DFT results

Crystal & Space group & Case & Method & Remark & Result \\
\hline
delafossite silver indium oxide & R-3m, rhombohedral & Bi at the Ag position (Bi(Ag)), 1 out of 7 & r2SCAN+D3(BJ)-ATM & - & substitution energy 0.43 eV \\
In5Y4Ba & P4/mmm, tetragonal & - & PET-MAD-S 1.6 (machine-learned potential) & without LO-TO splitting & top optical phonon 139 cm-1 \\
Cu3Pd3Au6In4 & Fmmm & - & r²SCAN & - & mean distance from Cu to its 12 nearest neighbours 2.859 Å \\
In4Cu2Sr3 & C2/m, monoclinic & - & GGA-PBEsol & - & density of states within about 0.2 eV of the Fermi level 0.504 states/eV per atom; shear modulus (Hill average) 24.44 GPa; Young's modulus (Hill average) 61.42 GPa; Poisson's ratio (Hill average) 0.257; longitudinal speed of sound in a polycrystal 3.528 km/s; transverse speed of sound in a polycrystal 2.019 km/s \\
B2 CoTi & Pm-3m, cubic & In at the Ti position (In(Ti)), 1 out of 16 & r2SCAN+rVV10 & - & density of states within about 0.4 eV of the Fermi level 0.556 states/eV per atom; spin polarisation near the Fermi level 68.29 %; net spin moment of the cell 14.11 μB; largest spin moment on one atom 1.414 μB \\
AgTi2 & I4/mmm, tetragonal & Pd at the Ag position (Pd(Ag)), 1 out of 9 & r2SCAN+SOC & - & substitution energy -1.12 eV \\
MgCd5Te6 & R3 & neutral Te interstitial, 24-atom cell, from the pure elements & LDA & doubtful: it includes the strain energy of another functional's geometry & defect formation energy 1.33 eV \\
Al4Ni2PtRu & P4/mmm, tetragonal & neutral Ni vacancy (V(Ni)) (site 1 of 2), 32-atom supercell, referenced to the pure elements & AM05 & doubtful: it includes the strain energy of another functional's geometry & defect formation energy 0.95 eV \\